First-principles data

| Compound | Symmetry | System | Theory | Remark | Result |
|---|---|---|---|---|---|
| SrCa₂Zn₂Ga₇ | R3̄m | - | r2SCAN | - | density of states within about 0.4 eV of the Fermi energy 0.315 states/eV per atom; GH 35.29 GPa; Young's modulus E in the Hill approximation 88.18 GPa; c11 100.7 GPa; c12 31.34 GPa; c13 38.68 GPa |
| Ti₂W | P3̄m1 | neutral Ti monovacancy, 27 atoms/cell | r2SCAN | doubtful: the result may have an error that comes from the set-up or the analysis | average outward displacement of the defect's nearest neighbors -0.022 angstrom |
| TiSn3S6Te2 | P3m1 | neutral Te interstitial, 36-atom cell | r2SCAN+D3(BJ) | doubtful: the cells may differ in a second way, such as a distortion that only some of them made, so their differences needn't come from the stated change | greatest distance moved by any host atom 1.283 angstrom |
| TiMoC₂ | R3̄m | (101̄0) facet, 3.5 Å thick layer | N12-SX | - | density of states within about 0.2 eV of the Fermi energy 0.287 states/eV per atom |
| RuRhNi₂Cu₈ | I4/mmm | - | PET-OMat-S (machine-learned potential) | - | speed of sound (shear waves, polycrystal) 2.461 km s⁻¹; Debye temperature from elastic constants 359.2 K |
| SrSiVBiO₈ | P3 | - | PBEsol | - | highest phonon frequency at q = 0 for the cell used in the calculation 953.8 cm^-1 |
| Ca₂Nb₂O₇ | C2/m | (110) facet, 5.5 Å thick layer | r2SCAN+rVV10 | - | computed minimum vertical band gap 4.466 eV |
| HfB | Cmcm | (001) facet, 11.2 Å thick layer | HSE06 | doubtful: it includes the strain energy of another functional's geometry | surface formation energy 2.87 J/m2 |